First-principles data

Calculations on trigonal Ge₅Sn (P3m1, no. 156) (pressure: 3 GPa) with DFT-PBE yield a density of states within about 0.2 eV of the Fermi level of 0.048 states/eV per atom.

Calculations on orthorhombic AlGaNSb (Pmm2, no. 25) with DFT-PBEsol yield a volume of 18.4 Å³/atom.

With DFT (LDA), we obtain for cubic Cr₃InN (Pm3̄m, no. 221) a lowest optical phonon at the zone centre (negative if imaginary) of 101.2 cm⁻¹.

With PET-OMat-S (machine-learned potential), we obtain for PdNiZn2 (P4/mmm) (remark: without LO-TO splitting) a top optical phonon of 215 cm-1.